Simulation summary

| Crystal | System | Theory | Remark | ΔE_TS relative to the clean surface (gas-phase reference for both) [eV] |
|---|---|---|---|---|
| the reaction Ru(dmpd)2* + O* → Ru(CH3C(CH)CHC(CH2)CH3)(dmpd)* + OH* on Ru(0001) precovered with 5.0 O per nm² | 1.59 nm² cell, dmpd: 2,4-dimethylpentadienyl | r2SCAN+rVV10//rev-vdW-DF2 | the same calculation in rev-vdW-DF2 missed its lab check on clean surfaces' barriers; the clean surface's cell may differ in width | 0.40 |
| reaction CH3OH* → CH3* + OH* on Ir(211) precovered with 1.6 (EtCp) per nm² | supercell area of 1.82 nm² | optB88-vdW//rev-vdW-DF2 | the same calculation in rev-vdW-DF2 missed its lab check on clean surfaces' barriers; the clean surface's cell may differ in width | 0.04 |